Simulation summary

| crystal | symmetry | case | theory | remark | result |
|---|---|---|---|---|---|
| a-InGaZnO₄ obtained at a quenching rate of 270 K ps⁻¹ | - | O atom (bonded to 2 In, 1 Ga and 1 Zn at 1.85 to 2.40 Å), non-defective cell, melt-quench realization 8 | HSE06 on r2SCAN geometries | such values missed their lab check; a learned potential made the glass; the sign means little, as η is near 1 | ¹⁷O quadrupole coupling C_Q (eQV_zz/h) -3.69 MHz |
| bare Ru(0001) | - | reaction [C4H9S]* + Hf(NO3)4 → NO3* + [C4H9S]Hf(NO3)3 at a full inhibitor layer of butanethiol (bound by BuSH → C4H9S* + ½ H2; 5.7 per nm²), less one molecule per cell,, 1.57 nm² cell | rev-vdW-DF2//r2SCAN+rVV10 | not checked against measurements; from a constrained structure, not a true saddle; the top may be a constrained point on the way into the layer | apparent activation energy relative to the separated reactants 0.17 eV |
| wurtzite Al₀.₇₅Sc₀.₂₅N:O with 12.5% anion-site substitution and 4.17% of cation sites vacant for charge compensation | - | zero external stress, single Al₃₄Sc₁₂N₄₂O₆ SQS cell, concerted ferroelectric switching via layered hexagonal geometry | LDA | not checked against measurements | activation barrier for ferroelectric switching 83.9 meV per formula unit; E_reversed − E_initial (dopants fixed in place) 22.1 meV per formula unit |
| P at the Mo(110)/β-Si₃N₄(0001) coincidence interface | - | 1.05 nm² of interface per solute atom, surface cell ratio 15:2, relative rotation 19.5°, residual Si₃N₄ strain 3.6% / 1.5% | RPBE | the same calculation in r2SCAN missed its lab check; an idealized interface, with no sites tried inside the Si3N4; the fracture surfaces are metastable | Δ(2γ_int) per solute atom in the Rice-Wang model, solute on the Mo fracture surface (negative = embrittling) -0.86 eV |
| cubic SrTiO3 | Pm-3m | C on Ti's site, with the pure elements as reservoirs | rev-vdW-DF2 with HSE06 band edges | not checked against measurements | formation energy with the Fermi level at midgap 7.18 eV; defect charge state q (EF at midgap) 0.00 e |
| fcc Cu(100) with an ordered adlayer of one O atom per two primitive surface cells | - | c(2×2) pattern, 13 Å² surface cell | PBEsol + Boltzmann transport | the same calculation in r2SCAN missed its lab check; the layer's order was imposed | diffuse scattering fraction 1 - p (0 for specular scattering) 0.099; resistivity size-effect coefficient per surface, Δρ × t, thick-film limit 1.14 μΩ cm nm |
| amorphous SiBCN with 8% H (modelled as Si28B24N54C8H10) | - | one Kr atom, at one cell's lowest site, centred 3.08 Å from the nearest atom of the undisturbed glass, closest contact Kr to H 3.08 Å, at rest | r2SCAN+rVV10 | the glass is a bond-switching model | net charge on the Kr atom by Bader partitioning 0.00 e; maximum host-atom displacement 0.01 Å; glass deformation energy E_def 0.00 eV |
| otherwise unpassivated Si(001)-(2×1) | - | reaction AsH* → As* + H* (decomposition of an adsorbed fragment; the group's H moves to a surface Si atom that is two bonds from its site) bridging the two atoms of one dimer (Si and Si), cell cross-section 2.36 nm² parallel to the surface | RPBE//r2SCAN+rVV10 | r2SCAN+rVV10 missed its lab check on barriers; a spin crossing wasn't calculated; its electronic state is in doubt; the path was followed in a higher electronic state | activation energy of the reverse reaction 0.84 eV |